an extra Y atom in amorphous Si2N2O (Fermi level at mid-gap) was studied in PBEsol on r2SCAN geometries (remark: not checked against measurements; a learned potential made the glass; the guest binds to a flaw of the glass in some cells), where its thermodynamically stable charge state equals 1 e. Within DFT (PBEsol), the band of the antisymmetric N-C stretch of CH3 bonded to N (mixed with the rock of CH3 bonded to N; the lower in wavenumber of 2 such; one mode per cell) at the reacting site after the step N-H* + Hf(NMe2)4 → N-Hf(NMe2)3* + HNMe2 on AlN(10-10), with one NH2 on each top Al and one H on each top N (0.9 nm² cell) (remark: the product may have lower forms) is found to have a mean internuclear distance r of the bonds taking part in the stretch of 1.448 Å. Within r2SCAN+rVV10, a gain peak (mostly the umbrella of CH3 bonded to three Ru) in the infrared difference spectrum (after less before, reacting groups only, field normal to the surface, 20 cm-1 line width) of the step GaMe3 → GaMe2* + Me* on pristine Ru(0001) (1.0 nm² cell) (remark: not checked against measurements; the product may have lower forms) is found to have an IR band strength gained per cell, quoted for a single line with the same peak height of 12 km/mol. Zn on Hf's site in HfSiO4 [I41/amd] (charge -1, spin 1/2, about Cs symmetry) was studied in r2SCAN on HSE06 geometries (remark: this charge is never the stable one), where its total spin population on the Hf atoms equals -0.01 electrons, its total spin population on the O atoms equals 1.03 electrons, its total spin population on the Si atoms equals -0.02 electrons and its total spin population on the Zn atoms equals 0.00 electrons. A C atom (in C11H10Co2O5; bonded to 2 C and 2 Co) of the adsorbed product of the step CCTBA → CO* + C11H10Co2O5* (CCTBA dissociates at its Co-C bond) on bare Co(0001) surface (coverage 1.19 per nm²) was studied in PBEsol ΔSCF on r2SCAN+rVV10 geometries (remark: its lab check passed, but had no case like this; the product may have lower forms), where its C 1s binding energy (referenced to the Fermi level, calibrated to one measured line) equals 283.85 eV. Within harmonic transition-state theory on optB88-vdW//rev-vdW-DF2, chd* → cyclo[CH2CHCHCHCHCH]* + H* over rhodium (111) precovered with 3.0 CH2CHCH2 adsorbates per nm² (1.01 nm² cell, chd: 1,3-cyclohexadiene) (remark: the same calculation in rev-vdW-DF2 missed its lab check on clean surfaces' barriers; the barrier may be too high, as the path starts above the reactants' lowest state; the layer rearranges into a higher form than its reference, and a lower one may exist; any barrier to entering the layer is left out; may be too fast, as any rise to the separated fragments isn't counted) is found to have a log10(reaction probability per collision from the gas) at 300 °C, site blocking by the layer ignored of 0.0. The etch step (*O)SiF3 + HBr(g) → *OH + SiBrF3(g) (HBr breaking the last Si-O back bond; once the site has reacted with 2 HF) on α-cristobalite SiO2(101) slab terminated by 4.9 single Si–OH groups per nm² of surface (1.63 nm² cell) was studied in HSE06-D3(BJ)//r2SCAN+rVV10 (remark: r2SCAN+rVV10 missed its lab check on barriers; a higher saddle may lie on the way; the saddle covers only a later part of the step), where its activation energy from the adsorbed state equals 1.33 eV. S at the P position in AlInP2 [#115] was studied in DFT (r2SCAN), where its minimum S–Al interatomic distance in charge state -1 equals 2.25 Å and its S dopant offset from the lattice site at q = -1 equals 0.69 Å. Within RPBE, one adsorbed V atom on an Pd(100) substrate (remark: the same calculation in r2SCAN+rVV10 missed its lab check on barriers; the adatom is metastable, as it's lower once it enters or rearranges the surface; the program warned about an electronic state; the slab's magnetism may be an artefact) is found to have a surface migration energy by the hopping mechanism, easiest direction of 1.359 eV and an activation barrier for atomic exchange between the adatom and the surface layer of 0.036 eV. The reaction O-H* + Cu(hfac)2 → O-Cu(hfac)* + Hhfac (first ligand exchange) on hydroxylated α-Al2O3(0001), with 15.3 bridging OH per nm² (1.37 nm² cell) was studied in r2SCAN+rVV10 (remark: crowded by its periodic images), where its ZPE correction to the activation barrier, relative to the adsorbed state equals -0.04 eV and its ΔZPE of the transition state relative to the separated reactants equals -0.05 eV. Within RPBE on r2SCAN geometries, substitutional Si on the Ru site in amorphous Ru72B28 (mean over sites) (remark: not checked against measurements; a learned potential made the glass) is found to have an E_sub with μ_Si and μ_Ru set to the bulk elements of -0.84 eV. La at the Hf position next to a Li interstitial in monoclinic hafnium(IV) oxide [#14] (charge +1, spin 1/2, about C1 symmetry, nucleus: O with 1 O at 2.13 Å and 4 Hf at 2.18 to 2.73 Å, with the most spin) was studied in r2SCAN on HSE06 geometries, where its ¹⁷O quadrupolar coupling constant C_Q equals -8.28 MHz and its atomic spin population (Voronoi partitioning) equals 0.545 electrons.